Calculated properties

## Pt$_{5}$Pd$_{4}$Co in P4/mmm
r²SCAN results
ω$_{p}$: 6.17 eV
RMS Fermi velocity: 3.93 ×10⁵ m/s
product of electrical resistivity ρ and carrier mean free path λ: 6.47 ×10⁻¹⁶ Ω m²
minimum plasma frequency: 4.81 eV
highest plasma frequency ω$_{p}$ in any direction: 6.76 eV
ρλ along the most favorable axis: 5.36 ×10⁻¹⁶ Ω m²

## AuAgPd$_{3}$ in C2/m
r²SCAN results
ω$_{p}$: 4.13 eV
RMS Fermi velocity: 3.29 ×10⁵ m/s
product of electrical resistivity ρ and carrier mean free path λ: 12.2 ×10⁻¹⁶ Ω m²
minimum plasma frequency: 3.84 eV
highest plasma frequency ω$_{p}$ in any direction: 4.32 eV
ρλ along the most favorable axis: 11.2 ×10⁻¹⁶ Ω m²

## Hf3Rh4Si4 in Immm
r²SCAN results
ω$_{p}$: 3.49 eV
RMS Fermi velocity: 3.94 ×10⁵ m/s
product of electrical resistivity ρ and carrier mean free path λ: 17.5 ×10⁻¹⁶ Ω m²
minimum plasma frequency: 2.47 eV
highest plasma frequency ω$_{p}$ in any direction: 4.50 eV
ρλ along the most favorable axis: 11.0 ×10⁻¹⁶ Ω m²

## La$_{3}$SiTe$_{2}$ in Fddd
r2SCAN+rVV10 results
ω$_{p}$: 2.95 eV
RMS Fermi velocity: 5.40 ×10⁵ m/s
product of electrical resistivity ρ and carrier mean free path λ: 31.6 ×10⁻¹⁶ Ω m²
minimum plasma frequency: 2.85 eV
highest plasma frequency ω$_{p}$ in any direction: 3.06 eV
ρλ along the most favorable axis: 29.1 ×10⁻¹⁶ Ω m²

## Ir$_{3}$Co$_{3}$Ti$_{2}$ in Pmmm
r²SCAN results
ω$_{p}$: 4.03 eV
RMS Fermi velocity: 3.56 ×10⁵ m/s
product of electrical resistivity ρ and carrier mean free path λ: 11.9 ×10⁻¹⁶ Ω m²
minimum plasma frequency: 3.56 eV
highest plasma frequency ω$_{p}$ in any direction: 4.54 eV
ρλ along the most favorable axis: 8.97 ×10⁻¹⁶ Ω m²

## Al$_{3}$MgY$_{5}$ in P6$_{3}$/mcm
r²SCAN results
ω$_{p}$: 2.17 eV
RMS Fermi velocity: 2.44 ×10⁵ m/s
product of electrical resistivity ρ and carrier mean free path λ: 27.7 ×10⁻¹⁶ Ω m²
minimum plasma frequency: 1.81 eV
highest plasma frequency ω$_{p}$ in any direction: 2.75 eV
ρλ along the most favorable axis: 19.3 ×10⁻¹⁶ Ω m²

## CuAgBr$_{3}$ in C2/c
r2SCAN+U+rVV10 results
ω$_{p}$: 1.63 eV
RMS Fermi velocity: 1.66 ×10⁵ m/s
product of electrical resistivity ρ and carrier mean free path λ: 34.0 ×10⁻¹⁶ Ω m²
minimum plasma frequency: 1.44 eV
highest plasma frequency ω$_{p}$ in any direction: 1.88 eV
ρλ along the most favorable axis: 25.6 ×10⁻¹⁶ Ω m²

## Al$_{3}$SrSi in I4mm
r²SCAN results
ω$_{p}$: 5.15 eV
RMS Fermi velocity: 8.17 ×10⁵ m/s
product of electrical resistivity ρ and carrier mean free path λ: 16.2 ×10⁻¹⁶ Ω m²
minimum plasma frequency: 2.99 eV
highest plasma frequency ω$_{p}$ in any direction: 5.94 eV
ρλ along the most favorable axis: 12.7 ×10⁻¹⁶ Ω m²

## In$_{5}$Te$_{3}$ in Cmcm
r2SCAN+rVV10 results
ω$_{p}$: 2.77 eV
RMS Fermi velocity: 5.21 ×10⁵ m/s
product of electrical resistivity ρ and carrier mean free path λ: 37.4 ×10⁻¹⁶ Ω m²
minimum plasma frequency: 2.16 eV
highest plasma frequency ω$_{p}$ in any direction: 3.67 eV
ρλ along the most favorable axis: 23.3 ×10⁻¹⁶ Ω m²

## Sc4Pt2Ag3 in P-3m1
r²SCAN results
ω$_{p}$: 3.31 eV
RMS Fermi velocity: 3.52 ×10⁵ m/s
product of electrical resistivity ρ and carrier mean free path λ: 17.7 ×10⁻¹⁶ Ω m²
minimum plasma frequency: 2.50 eV
highest plasma frequency ω$_{p}$ in any direction: 3.65 eV
ρλ along the most favorable axis: 14.7 ×10⁻¹⁶ Ω m²

## Fe$_{3}$Sc$_{2}$Si in R-3m
r²SCAN results
ω$_{p}$: 2.27 eV
RMS Fermi velocity: 2.24 ×10⁵ m/s
product of electrical resistivity ρ and carrier mean free path λ: 23.7 ×10⁻¹⁶ Ω m²
minimum plasma frequency: 2.27 eV
highest plasma frequency ω$_{p}$ in any direction: 2.28 eV
ρλ along the most favorable axis: 21.8 ×10⁻¹⁶ Ω m²

## AlZrGe in Cmcm
r²SCAN results
ω$_{p}$: 4.71 eV
RMS Fermi velocity: 6.07 ×10⁵ m/s
product of electrical resistivity ρ and carrier mean free path λ: 14.3 ×10⁻¹⁶ Ω m²
minimum plasma frequency: 4.21 eV
highest plasma frequency ω$_{p}$ in any direction: 5.12 eV
ρλ along the most favorable axis: 11.7 ×10⁻¹⁶ Ω m²

## Al$_{2}$WV$_{5}$ in P-4m2
r²SCAN results
ω$_{p}$: 2.91 eV
RMS Fermi velocity: 2.07 ×10⁵ m/s
product of electrical resistivity ρ and carrier mean free path λ: 12.9 ×10⁻¹⁶ Ω m²
minimum plasma frequency: 2.48 eV
highest plasma frequency ω$_{p}$ in any direction: 3.11 eV
ρλ along the most favorable axis: 11.8 ×10⁻¹⁶ Ω m²

## AsTe$_{5}$ in Cmmm
r2SCAN+rVV10 results
ω$_{p}$: 6.30 eV
RMS Fermi velocity: 9.37 ×10⁵ m/s
product of electrical resistivity ρ and carrier mean free path λ: 13.6 ×10⁻¹⁶ Ω m²
minimum plasma frequency: 3.86 eV
highest plasma frequency ω$_{p}$ in any direction: 9.44 eV
ρλ along the most favorable axis: 7.56 ×10⁻¹⁶ Ω m²

## FeY$_{3}$Ca in Pm-3m
r²SCAN results
ω$_{p}$: 2.97 eV
RMS Fermi velocity: 3.69 ×10⁵ m/s
product of electrical resistivity ρ and carrier mean free path λ: 21.9 ×10⁻¹⁶ Ω m²
transport spin polarisation: 1 %

## Ta5S8 in P63/mmc
r²SCAN results
ω$_{p}$: 1.33 eV
RMS Fermi velocity: 1.88 ×10⁵ m/s
product of electrical resistivity ρ and carrier mean free path λ: 66.0 ×10⁻¹⁶ Ω m²
minimum plasma frequency: 1.30 eV
highest plasma frequency ω$_{p}$ in any direction: 1.35 eV
ρλ along the most favorable axis: 62.7 ×10⁻¹⁶ Ω m²

## SnZn$_{2}$Y in P4/mmm
r²SCAN results
ω$_{p}$: 5.66 eV
RMS Fermi velocity: 9.51 ×10⁵ m/s
product of electrical resistivity ρ and carrier mean free path λ: 15.0 ×10⁻¹⁶ Ω m²
minimum plasma frequency: 5.65 eV
highest plasma frequency ω$_{p}$ in any direction: 5.67 eV
ρλ along the most favorable axis: 14.8 ×10⁻¹⁶ Ω m²

## Au$_{4}$SrSb in F-43m
r²SCAN results
ω$_{p}$: 3.53 eV
RMS Fermi velocity: 5.49 ×10⁵ m/s
product of electrical resistivity ρ and carrier mean free path λ: 22.0 ×10⁻¹⁶ Ω m²

## AuY$_{2}$Se in Cmcm
r²SCAN results
ω$_{p}$: 3.32 eV
RMS Fermi velocity: 4.61 ×10⁵ m/s
product of electrical resistivity ρ and carrier mean free path λ: 21.8 ×10⁻¹⁶ Ω m²
minimum plasma frequency: 1.82 eV
highest plasma frequency ω$_{p}$ in any direction: 4.36 eV
ρλ along the most favorable axis: 12.5 ×10⁻¹⁶ Ω m²

## AlAu$_{4}$Ba$_{2}$Ge$_{3}$ in P-4m2
r²SCAN results
ω$_{p}$: 4.60 eV
RMS Fermi velocity: 6.67 ×10⁵ m/s
product of electrical resistivity ρ and carrier mean free path λ: 15.9 ×10⁻¹⁶ Ω m²
minimum plasma frequency: 3.60 eV
highest plasma frequency ω$_{p}$ in any direction: 5.02 eV
ρλ along the most favorable axis: 13.5 ×10⁻¹⁶ Ω m²

## Bi$_{2}$GaLa in P6/mmm
r2SCAN+rVV10 results
ω$_{p}$: 3.29 eV
RMS Fermi velocity: 6.59 ×10⁵ m/s
product of electrical resistivity ρ and carrier mean free path λ: 33.3 ×10⁻¹⁶ Ω m²
minimum plasma frequency: 2.58 eV
highest plasma frequency ω$_{p}$ in any direction: 4.38 eV
ρλ along the most favorable axis: 19.7 ×10⁻¹⁶ Ω m²

## Zn$_{4}$Pt$_{2}$Ni$_{3}$ in C2/m
r²SCAN results
ω$_{p}$: 5.04 eV
RMS Fermi velocity: 5.17 ×10⁵ m/s
product of electrical resistivity ρ and carrier mean free path λ: 11.4 ×10⁻¹⁶ Ω m²
minimum plasma frequency: 4.62 eV
highest plasma frequency ω$_{p}$ in any direction: 5.76 eV
ρλ along the most favorable axis: 9.45 ×10⁻¹⁶ Ω m²

## Ba5Pt2In in Immm
r²SCAN results
ω$_{p}$: 2.44 eV
RMS Fermi velocity: 3.29 ×10⁵ m/s
product of electrical resistivity ρ and carrier mean free path λ: 28.8 ×10⁻¹⁶ Ω m²
minimum plasma frequency: 2.23 eV
highest plasma frequency ω$_{p}$ in any direction: 2.78 eV
ρλ along the most favorable axis: 22.6 ×10⁻¹⁶ Ω m²

## AlGa$_{2}$Mg$_{8}$ in Immm
r²SCAN results
ω$_{p}$: 5.41 eV
RMS Fermi velocity: 8.02 ×10⁵ m/s
product of electrical resistivity ρ and carrier mean free path λ: 14.4 ×10⁻¹⁶ Ω m²
minimum plasma frequency: 5.21 eV
highest plasma frequency ω$_{p}$ in any direction: 5.61 eV
ρλ along the most favorable axis: 13.5 ×10⁻¹⁶ Ω m²

## AlInPt$_{4}$Y$_{2}$ in P-3m1
r²SCAN results
ω$_{p}$: 4.73 eV
RMS Fermi velocity: 5.82 ×10⁵ m/s
product of electrical resistivity ρ and carrier mean free path λ: 14.2 ×10⁻¹⁶ Ω m²
minimum plasma frequency: 3.97 eV
highest plasma frequency ω$_{p}$ in any direction: 5.07 eV
ρλ along the most favorable axis: 12.8 ×10⁻¹⁶ Ω m²

## Sr4Pt2Zn3 in C2/m
r²SCAN results
ω$_{p}$: 3.04 eV
RMS Fermi velocity: 4.22 ×10⁵ m/s
product of electrical resistivity ρ and carrier mean free path λ: 24.6 ×10⁻¹⁶ Ω m²
minimum plasma frequency: 2.32 eV
highest plasma frequency ω$_{p}$ in any direction: 3.38 eV
ρλ along the most favorable axis: 20.8 ×10⁻¹⁶ Ω m²

## Rh$_{5}$Zr$_{2}$Si in Pbam
r²SCAN results
ω$_{p}$: 2.69 eV
RMS Fermi velocity: 3.09 ×10⁵ m/s
product of electrical resistivity ρ and carrier mean free path λ: 22.4 ×10⁻¹⁶ Ω m²
minimum plasma frequency: 2.16 eV
highest plasma frequency ω$_{p}$ in any direction: 3.29 eV
ρλ along the most favorable axis: 14.7 ×10⁻¹⁶ Ω m²

## AgMnIrO6 in P-31c
r²SCAN results
ω$_{p}$: 1.63 eV
RMS Fermi velocity: 2.16 ×10⁵ m/s
product of electrical resistivity ρ and carrier mean free path λ: 43.2 ×10⁻¹⁶ Ω m²
minimum plasma frequency: 1.56 eV
highest plasma frequency ω$_{p}$ in any direction: 1.76 eV
ρλ along the most favorable axis: 37.8 ×10⁻¹⁶ Ω m²

## Nb6FePt in Pm-3
r²SCAN results
ω$_{p}$: 2.48 eV
RMS Fermi velocity: 2.45 ×10⁵ m/s
product of electrical resistivity ρ and carrier mean free path λ: 21.1 ×10⁻¹⁶ Ω m²

## VAl$_{2}$Sr$_{3}$O$_{9}$ in P-3m1
r²SCAN results
ω$_{p}$: 1.55 eV
RMS Fermi velocity: 2.20 ×10⁵ m/s
product of electrical resistivity ρ and carrier mean free path λ: 46.2 ×10⁻¹⁶ Ω m²
minimum plasma frequency: 0.45 eV
highest plasma frequency ω$_{p}$ in any direction: 1.87 eV
ρλ along the most favorable axis: 31.8 ×10⁻¹⁶ Ω m²

## MgHf4Co5 in P4/mmm
r²SCAN results
ω$_{p}$: 3.01 eV
RMS Fermi velocity: 4.37 ×10⁵ m/s
product of electrical resistivity ρ and carrier mean free path λ: 25.5 ×10⁻¹⁶ Ω m²
minimum plasma frequency: 0.96 eV
highest plasma frequency ω$_{p}$ in any direction: 3.62 eV
ρλ along the most favorable axis: 17.7 ×10⁻¹⁶ Ω m²

## Y2AuIn in Amm2
r²SCAN results
ω$_{p}$: 3.43 eV
RMS Fermi velocity: 4.30 ×10⁵ m/s
product of electrical resistivity ρ and carrier mean free path λ: 18.9 ×10⁻¹⁶ Ω m²
minimum plasma frequency: 2.02 eV
highest plasma frequency ω$_{p}$ in any direction: 5.01 eV
ρλ along the most favorable axis: 9.55 ×10⁻¹⁶ Ω m²